Computed values

| formula | symmetry | system | measured | method | remark | result |
|---|---|---|---|---|---|---|
| Mn3Cu | Pmmn | -2.25% uniaxial strain along [001], other dimensions held | - | r2SCAN | doubtful | density of states N(E) averaged over approximately E_F ± 0.2 eV 0.839 states/eV per atom; spin polarization near the Fermi level -34.11 %; maximum local spin moment 2.685 μB |
| Zr2MgN | Cmcm, No. 63 | - | - | r2SCAN | - | density of states N(E) averaged over approximately E_F ± 0.2 eV 0.481 states/eV per atom; shear modulus (VRH average) 72.03 GPa; aggregate Young's modulus Y (VRH) 176.6 GPa; Voigt-Reuss-Hill Poisson ratio ν_VRH 0.226; longitudinal sound speed in the polycrystalline material 6.237 km s⁻¹; transverse sound velocity v_t of the polycrystalline aggregate 3.712 km s⁻¹ |
| Co5Al4 | I4/mmm, No. 139 | -4.5% equibiaxial strain in (001), other strain components zero | - | LDA | - | density of states N(E) averaged over approximately E_F ± 0.2 eV 1.134 states/eV per atom; spin polarization near the Fermi level -13.86 %; maximum local spin moment 0.147 μB |
| PtGe3Ni2Si3 | Amm2, No. 38 | pressurized to 16 GPa | - | r2SCAN | doubtful | density of states N(E) averaged over approximately E_F ± 0.2 eV 0.357 states/eV per atom |
| Y2Ag2Cd3 | C2/m, No. 12 | cell parameters taken from Y2Ag2Al3 | - | r²SCAN+rVV10 | - | density of states N(E) averaged over approximately E_F ± 0.2 eV 0.646 states/eV per atom |
| Fe5CoPd3Pt | Pmm2, No. 25 | - | - | HSE06 | - | density of states N(E) averaged over approximately E_F ± 0.2 eV 0.353 states/eV per atom; spin polarization near the Fermi level -47.77 %; maximum local spin moment 3.476 μB |
| Ga3Al2N2Sb3 | Cm | - | - | r2SCAN | - | density of states N(E) averaged over approximately E_F ± 0.2 eV 0.103 states/eV per atom |
| Sc4SnSbTe2 | P2/m, No. 10 | cell parameters taken from Sc4SnAsTe2 | - | r²SCAN+D3(BJ)-ATM+SOC | - | density of states N(E) averaged over approximately E_F ± 0.2 eV 0.308 states/eV per atom |
| Hf2TlC MAX phase | - | uniaxial [0001] strain of -1.5% | - | LDA | - | density of states N(E) averaged over approximately E_F ± 0.2 eV 0.258 states/eV per atom |
| HfTaSe4 | P-3m1, No. 164 | +1.5% equibiaxial strain in (0001), other strain components zero | - | HSE06+D3(BJ) | - | density of states N(E) averaged over approximately E_F ± 0.2 eV 0.321 states/eV per atom |
| Pd3Sn | P63/mmc | on the lattice of Ni3Sn | - | TM | - | density of states N(E) averaged over approximately E_F ± 0.2 eV 0.262 states/eV per atom |
| Ta4CrC4 | I4/m, No. 87 | cell parameters taken from Ta4NbC4 | - | PBEsol | - | density of states N(E) averaged over approximately E_F ± 0.2 eV 0.362 states/eV per atom; spin polarization near the Fermi level -21.88 %; maximum local spin moment 0.458 μB |
| MnPt3 | P4/mmm, No. 123 | - | MnPt3 (Cu3Au type, Pm-3m): ordered moment = 3.64 μB (for Mn, ordered state) | LDA | not the ground state | density of states N(E) averaged over approximately E_F ± 0.2 eV 1.244 states/eV per atom; mean Fermi speed 3.721 10⁵ m/s; spin polarization near the Fermi level 32.14 %; maximum local spin moment 3.315 μB |
| TiNiCu4Al2 | Pmmm, No. 47 | +1% biaxial strain parallel to (010) | - | r2SCAN | - | density of states N(E) averaged over approximately E_F ± 0.2 eV 0.551 states/eV per atom |
| Ti3Ni4 | I4/mmm, No. 139 | - | - | PBEsol | - | density of states N(E) averaged over approximately E_F ± 0.2 eV 1.067 states/eV per atom |
| Li3In2 | R-3m, No. 166 | +0.5% biaxial strain parallel to (0001) | - | LAK | - | density of states N(E) averaged over approximately E_F ± 0.2 eV 0.194 states/eV per atom |